{"formula": "Pd3NiSi4", "sg": "Pm", "xc": "MS0", "near-Fermi-level density of states (DOS, window half-width ≈ 0.4 eV) [states/eV per atom]": 0.281}
{"formula": "As2O3", "sg": "P2_1", "case": "ultrathin sheet, 2-layer", "xc": "r2SCAN+D3(BJ)-ATM", "remark": "doubtful", "ionization potential (IP) [eV]": 6.2}
{"formula": "CaMgIn", "sg": "P4/nmm", "xc": "BEEF-vdW", "remark": "doubtful", "near-Fermi-level density of states (DOS, window half-width ≈ 0.2 eV) [states/eV per atom]": 0.483}
{"formula": "Rh6SnSb", "sg": "Fm-3m", "case": "In substituting for Sn, 1 in 4", "xc": "HSE06", "near-Fermi-level density of states (DOS, window half-width ≈ 0.4 eV) [states/eV per atom]": 0.533}
{"formula": "K2MoO2S2", "sg": "C2/c", "case": "(001) surface, 8.2 Å thick layer", "xc": "HSEsol+SOC", "computed electronic band gap [eV]": 3.5}
{"formula": "In4P3Sb", "sg": "P1", "case": "point defect Pb_In (site 1 of 8), on 1 of 16 sublattice sites", "xc": "r2SCAN+rVV10", "remark": "doubtful: it includes the strain energy of another functional's geometry", "substitution energy E_sub [eV]": 1.4}
{"formula": "LaMn2BSi2", "sg": "P4/mmm", "case": "neutral point defect Si_B, 24-site supercell, all Δμ = 0 relative to the elemental phases", "xc": "HSE06", "remark": "doubtful: it includes the strain energy of another functional's geometry", "energy of formation [eV]": 5.6}
{"formula": "SrAlNbO5", "sg": "C2/c", "case": "point defect Sn_Nb, on 1 of 4 sublattice sites", "xc": "PBEsol", "net spin magnetic moment per cell [μB]": 0.999, "largest single-site spin moment (m_max) [μB]": 0.098}
{"formula": "CaCu4Zn4", "case": "thin (101)-oriented layer, slab thickness of about 11 Å, indexed in the ordered cell, Cu atoms nearest the surface replaced with Au", "xc": "HSE06", "near-Fermi-level density of states (DOS, window half-width ≈ 0.2 eV) [states/eV per atom]": 0.345}
{"formula": "La2TiIr4Ge3", "sg": "C222", "case": "point defect Cu_Ir (site 1 of 3), on 1 of 12 sublattice sites", "xc": "TM", "remark": "doubtful: it includes the strain energy of another functional's geometry", "substitution energy E_sub [eV]": 1.1}
{"formula": "Ta5WCN5", "sg": "Pm", "case": "point defect S_N (site 1 of 5), on 1 of 10 sublattice sites", "xc": "MGGAC", "near-Fermi-level density of states (DOS, window half-width ≈ 0.4 eV) [states/eV per atom]": 0.223}
{"formula": "SnBiSe3", "sg": "R-3", "xc": "PBEsol+D3(BJ)", "remark": "doubtful: the k-points may have missed a band edge, or a crossing of bands", "computed electronic band gap [eV]": 0.4}
{"formula": "CoGaGe", "sg": "P4/nmm", "case": "Mn substituting for Co, 1 in 8", "xc": "PBEsol", "length of lattice vector a [Å]": 3.912, "unit-cell parameter c [Å]": 5.477, "average bond length at the dopant site (12 nearest neighbors) [Å]": 2.573, "ΔV/V (per-atom volumes) [%]": -0.015}
{"formula": "La2CuZn4Ga3", "sg": "P-4m2", "case": "neutral point defect H_i, 30-site supercell, all Δμ = 0 relative to the elemental phases", "xc": "HSE06", "remark": "doubtful: it includes the strain energy of another functional's geometry", "energy of formation [eV]": -0.4}
{"formula": "Rb2TeBr4I2", "sg": "I4/m", "case": "(101) surface, 12.7 Å film", "xc": "r²SCAN", "γ_surf [J/m2]": 0.1}
{"formula": "La2Sc2Ge2N", "sg": "I4/mmm", "case": "neutral point defect Ge_Sc, 35-site supercell, all Δμ = 0 relative to the elemental phases", "xc": "HSE06", "remark": "doubtful: it includes the strain energy of another functional's geometry", "energy of formation [eV]": 3.4}